Simulation summary

Th at the Σ7 (321)[-111] symmetric tilt grain boundary in fcc Ir (one solute atom per 0.83 nm²) was studied in RPBE (remark: only its sign in r2SCAN was checked against measurements), where its Rice-Wang change in work of separation per solute atom, solute at its most stable site on either fracture surface (negative if embrittling) equals -2.66 eV.

Within r²SCAN + transition-state theory with r²SCAN vibrations, Al3Zr4 (space group P6/mmm, hexagonal) (at stoichiometry) (remark: this method missed its lab check on diffusion in compounds; leaves out a mechanism that could be faster; a lower path may exist) is found to have an Ea of Al net-transport diffusivity (not tracer) at 300 °C, ⊥ c of 3.30 eV, a log10[D_Al (cm² s⁻¹)] for net mass transport, not tracer diffusion, at 100 °C, ⊥ c of -45.9, a log10[D_Al (cm² s⁻¹)] for net mass transport, not tracer diffusion, at 300 °C, ⊥ c of -30.4, a log10[D_Al (cm² s⁻¹)] for net mass transport, not tracer diffusion, at 400 °C, ⊥ c of -26.1, a frequency factor D0 for net aluminum transport perpendicular to the c axis (not tracer diffusion) of 0.04 cm²/s and a basal-plane activation volume ΔV* of the net-transport diffusion coefficient of Al (not the tracer coefficient) of 0.70 atomic volumes.

Within HSE06, a Sc_i center in diamond cubic silicon (space group Fd-3m, cubic) (charge 0, spin 3/2, about Td symmetry, nucleus: Si with 4 Si at 2.32 to 2.35 Å, 4.82 Å from the atom with the most spin, mean of 4 alike) (remark: the ground state is unsure; sensitive to the k-mesh; the isotropic part lacks core polarization) is found to have a smallest-magnitude principal value of the ²⁹Si hyperfine tensor of -6.33 MHz, a ²⁹Si hyperfine parameter A2 (principal values ordered by magnitude) of -6.97 MHz and a largest-magnitude principal value of the ²⁹Si hyperfine tensor of -6.97 MHz.

An O atom (bonded to 1 In, 1 Ga and 1 Zn; 3.75 Å from the defect) at interstitial H (charge -1; as H on metal; nearest metals Ga at 1.7 Å, Zn at 1.7 Å, Zn at 3.4 Å, In at 3.6 Å and Zn at 3.6 Å) in reduced-density amorphous InGaZnO4 (ρ = 4.75 g cm⁻³) was studied in r²SCAN (remark: such values missed their lab check; a learned potential made the glass; usually not the lowest form at this charge), where its C_Q(¹⁷O) equals 5.13 MHz and its EFG tensor asymmetry equals 0.85.

Within LAK on r²SCAN geometries, B-doped 3C-SiC (F-43m) with 3.12% of the Si sites substituted (1.5×10²¹ cm⁻³) (periodic charge-neutral doping, pristine r2SCAN lattice constants, SOC not included) (remark: not checked against measurements) is found to have an εv − εF of 0.161 eV and an εc − εF of 2.275 eV.

Within HISS, O vacancy with added Cl near the amorphous Al2O3/amorphous InGaZnO4 interface (z = 2.0 Å into amorphous Al2O3, with z = 0 at interface 1) (remark: one site in one model; shallow levels aren't counted) is found to have a stable charge state q for any EF in the a-InGaZnO4 gap of 1 e.

Within r²SCAN+rVV10, a surface Ni atom (bonded to 4 Si, and to O of the adsorbate; 0.1 Å above the adsorbate-free surface's top heavy atom) beside intact adsorbed HCOOH on pristine (010) facet of Pnma NiSi (smallest lattice constant b) (adsorbed at a surface density of 0.89 × 10¹⁴ per cm²) (remark: the thin slab distorts; the surface is metastable, as it has a lower form) is found to have a shortest Ni–Si bond length of 2.21 Å, a largest bonded Ni–Si distance of 2.33 Å and a Ni–O bond length to the adsorbate of 2.08 Å.

Within LAK on r²SCAN geometries, an In atom (bonded to 6 O; 3.04 Å from the defect) at interstitial H (charge +1; as a hydroxyl; nearest metals In at 2.7 Å, In at 2.7 Å, In at 2.8 Å, In at 3.0 Å and In at 3.1 Å) in amorphous In-Ga-Zn oxide (In:Ga:Zn = 4:1:1) (remark: such values missed their lab check, which had only other elements; a learned potential made the glass; the structure isn't a minimum in HSE06; includes a lasting rearrangement of the glass) is found to have a quadrupole coupling constant C_Q of ¹¹⁵In of 266 MHz.

W on Al's site in θ-CuAl2 (space group I4/mcm) was studied in PBEsol (remark: not checked against measurements), where its change in defect formation energy at -1.5% volumetric strain under hydrostatic deformation equals -35 meV, its change in defect formation energy at +1.5% volumetric strain under hydrostatic deformation equals 37 meV, its change in defect formation energy at -2% biaxial strain in the (001) plane equals 2 meV, its change in defect formation energy at +2% biaxial strain in the (001) plane equals -24 meV, its formation energy change ΔE_form (uniaxial stress ∥ [100], -1% strain) equals -4 meV and its formation energy change ΔE_form (uniaxial stress ∥ [100], +1% strain) equals -4 meV.

Within ωB97M-V//ωB97X-D3(BJ), the gas-phase dissociation V(NEtMe)4⁻ → V(NEtMe)3⁻ + NEtMe (remark: not checked against measurements) is found to have a 0 K dissociation energy of 2.82 eV.

MoCl5 + SiHCl3 → Mo(SiCl3)Cl4 + HCl (silylation, gas phase) was studied in r²SCAN-D4//ωB97X-D3(BJ) (remark: not checked against measurements), where its enthalpy change of the reaction at 298 K equals 62.3 kJ mol⁻¹.

Within PBEsol on rescaled r²SCAN geometries, N trapped at a vacancy of Al in Al3Sc (space group Pm-3m) (N next to 3 Al and 2 Sc) (remark: not checked against measurements) is found to have a binding energy Eb between the vacancy and the N interstitial (zero-point vibrations omitted, positive if binding is favourable) of 0.62 eV and a zero-point-corrected vacancy binding energy E_bind of interstitial N (ZPE from r2SCAN, positive when binding is favorable) of 0.61 eV.

Within rev-vdW-DF2 on r²SCAN+rVV10 geometries, one Hf atom on a free-standing 1H-MoS2 monolayer with an S tetravacancy, two adjacent sites vacant in both the top and bottom faces (remark: not checked against measurements; a trap on the path costs more to leave; leaving the opening costs more) is found to have an energy barrier for passing through the monolayer from the landing site of 2.43 eV.

Within LDA, rutile TiO2 with 4 Sc for Ti and 4 Ta for Ti in 8 formula units (lowest arrangement found, stress-free, space group P-421m, the ideal rutile cell's axes a ≤ b) (remark: the same calculation in r2SCAN+rVV10 missed its lab check; undoped rutile TiO2 comes out much too soft) is found to have a polar soft-mode frequency ωSM along a of 185 cm-1, a soft TO mode frequency for E ∥ b of 185 cm-1, a polar soft-mode frequency ωSM along c of 300 cm-1, a Δε_soft/ε_ion along a of 0.24, a soft-mode fraction of the ionic dielectric tensor component ε_ion,bb of 0.24 and a ratio of the soft-mode dielectric strength to the ionic permittivity along c of 0.96.

Within RPBE//rev-vdW-DF2, the elementary step CH3C(CH)OH* + * → CH3C(C)OH* + H* on Rh(211) is found to have a barrier height from the adsorbed reactant to the transition state of 0.58 eV.

solid Zr(C14H20NSi2)(NMe2) (C14H20NSi2 has SMILES C[Si](C)([N-][Si](C)(C)[c-]1cccc1)[c-]1cccc1) (molecular crystal, space group P21/c, 4 formula units per primitive cell) was studied in PBE0-D4//rev-vdW-DF2 (remark: the same calculation in rev-vdW-DF2 missed its lab check on differences between like compounds), where its static energy of sublimation ΔE_sub, phonons and molecular vibrations excluded equals 103.1 kJ mol⁻¹, its molar enthalpy of sublimation at T = 298 K, taken as the electronic sublimation energy minus 2RT equals 98.1 kJ mol⁻¹ and its D4 dispersion contribution to the static sublimation energy equals 114.3 kJ mol⁻¹.

Within ωB97M(2)//PBE0-D3(BJ), the gas-phase reaction GaBr3(NHMe2) → GaBr3 + HNMe2 (remark: this method missed its lab check) is found to have a bond dissociation energy at 298 K (as an enthalpy) of 153.3 kJ mol⁻¹.

Within harmonic transition-state theory on RPBE//rev-vdW-DF2, the reaction SiI3N(CH3)2* → SiI2N(CH3)2* + I* on Si-terminated C49-TiSi2(021) (axes a < c < b) is found to have a log10 of the site-normalized backward rate constant in s⁻¹ at unit coverages, 300 °C of 3.9 and a log10 of the reaction probability per gas-surface collision at 300 °C of -11.9.

the gas-phase electron-impact dissociative ionization GeCl3(OH) + e⁻ → Cl⁺ + GeCl2(OH) + 2e⁻ was studied in B2GP-PLYP-D3(BJ)//ωB97X-D3(BJ) (remark: not checked against measurements), where its 0 K thermochemical threshold energy equals 16.74 eV.

the dissociation of adsorbed cyclo[CH(SiH2)CHCHCHCH] into adsorbed Cp and SiH2 on the Si-terminated TiSi(210) surface (lattice parameters b < c < a) was studied in harmonic transition-state theory on r²SCAN+rVV10//rev-vdW-DF2 (remark: the same calculation in rev-vdW-DF2 missed its lab check on barriers; the saddle is mainly another motion than the bond's breaking), where its lg(k_fwd/s⁻¹) at 200 °C equals 6.0, its lg(k_fwd/s⁻¹) at 300 °C equals 7.2, its lg(k_fwd/s⁻¹) at 400 °C equals 8.0 and its log10 of the site-normalized backward rate constant in s⁻¹ at unit coverages, 300 °C equals 3.4.

Within r²SCAN on PBEsol geometries, randomly placed interstitial O atoms in IrSi (space group Pnma) (12.0 per 100 lattice sites) (remark: a cell changed shape, which a film might not allow) is found to have an estimated relative weight of Si states in the Fermi-level PDOS of 10 %, an estimated relative weight of Ir states in the Fermi-level PDOS of 83 % and an estimated relative weight of O states in the Fermi-level PDOS of 7 %.

gaseous RuF(CO)4⁻ (singlet, anion of: tetracarbonylfluororuthenium) was studied in ωB97X-D3(BJ), where its net atomic charge of ruthenium in the Hirshfeld scheme equals 0.18 e, its net atomic charge of fluorine in the Hirshfeld scheme equals -0.44 e, its lowest carbonyl ligand Hirshfeld charge q(CO) equals -0.19 e and its highest net charge on an individual carbonyl ligand from Hirshfeld population analysis equals -0.18 e.

Within LDA, monoclinic (P21/c) ZrO2 with La on 6.25% of the cation sites and compensating vacancies on 1.56% of the O sites (stress-free, one quasi-random Zr30La2O63 cell) (remark: not checked against measurements) is found to have an ε∞ (mean) of 5.28.

Within r²SCAN on r²SCAN+rVV10 geometries, a surface Mo atom (bonded to H and 10 Mo, and to C and Si of the adsorbate; 0.1 Å above the adsorbate-free surface's top heavy atom; one of 2 alike) beside the adsorbed product of the step SiMe3(NMe2) → SiMe3* + NMe2* on bare Mo(110) surface (adsorbed at a surface density of 0.89 × 10¹⁴ per cm²) (remark: the product may have lower forms) is found to have a Mo Bader charge (ground state) of 0.11 e and a Mo Bader charge (core-hole state, incl. hole charge) of -0.33 e.

an ordinary near-interface As–As bond in Al2O3/In0.5Ga0.5As(001) (As-terminated substrate) (1.2 Å into the In0.5Ga0.5As from interface 1, the upper As-terminated (001) face of In0.5Ga0.5As against Al2O3, total charge 0, reaction: among the atoms of As-As + HF, a step that breaks As-As, Al-O and F-H and forms As-As, As-H, Al-F and Al-F) was studied in r²SCAN + transition-state theory with a kT/h prefactor (remark: one path at one site in one model; a more direct path may be much lower; an end point may not be fully relaxed; the path dips below its start; not checked against measurements), where its decadic logarithm of the forward rate constant in 1/s, corrected for zero-point energy, at 125 °C equals 9.6 and its decadic logarithm of the forward rate constant in 1/s, corrected for zero-point energy, at 400 °C equals 11.2.

Within PBEsol, fluorine on oxygen's site in a stack of monoclinic ZrO2(010) sandwiched between TiN(001) electrodes (2.0 Å from the outermost electrode layer at interface 1, site with 1 Ti + 2 Zr nearest neighbours, areal density 9.2×10¹³ cm⁻²) (remark: one site in one model; not checked against measurements) is found to have a formation energy with EF at the electrode Fermi level, relative to F2 and O2 molecules of 0.52 eV.

the third transition state in the aqueous cleavage of the Si-C bond of SiF3-CH3 (a cluster model of a low-k organosilicate) by acid hydrolysis with H3O⁺ (3 further explicit waters, etchant at 1 mol/L, associative path; at this point: Si-O breaks) was studied in B3LYP-D4/C-PCM, where its Si–C_LG distance (LG: leaving group) equals 1.841 Å and its absolute value of the imaginary frequency equals 57 cm-1.

Within optB88-vdW//PBE0-D3(BJ), the gas-phase reaction CH3CH(CH3)NCHCHNH → CH3CHCH2 + NHCHCHNH (remark: not checked against measurements) is found to have a reaction enthalpy ΔrH at T = 298 K of 92.0 kJ mol⁻¹.

Within r²SCAN+rVV10, tetragonal (P42/nmc) ZrO2 with Y on 12.5% of the cation sites and compensating vacancies on 3.12% of the O sites (clamped to the polar phase's (111) plane at 0% biaxial strain, in its own lowest orientation, one quasi-random Zr28Y4O62 cell) (remark: the tetragonal cell is distorted, and is tetragonal only on average) is found to have a density ρ of 5.928 g cm⁻³ and an effective polar phonon wavenumber of 252 cm-1.

the gas-phase dissociative ionization e⁻ + MoF2Cl → MoF2 + Cl⁺ + 2 e⁻ was studied in ωB97M-V//ωB97X-D3(BJ) (remark: not checked against measurements), where its 0 K thermochemical threshold energy equals 17.15 eV.

Within PBE0-D3(BJ), gaseous Lu(OH)3 is found to have a dipole moment of 0.01 D, a HOMO energy level of -7.91 eV, a calculated frontier orbital energy gap of 6.40 eV, a zero-point vibrational correction of 95.9 kJ mol⁻¹, a standard entropy S° at 298 K of 355 J/(mol K) and a strongest infrared absorption peak, harmonic wavenumber of 232 cm-1.

Within r²SCAN on PBEsol geometries, Cl randomly substituted for C in titanium monocarbide (TiC) (space group Fm-3m, cubic) (concentration 12% on the carbon sublattice, 5.8 per 100 sites overall) is found to have an estimated relative weight of Ti states in the Fermi-level PDOS of 87 %, an estimated relative weight of C states in the Fermi-level PDOS of 12 % and an estimated relative weight of Cl states in the Fermi-level PDOS of 2 %.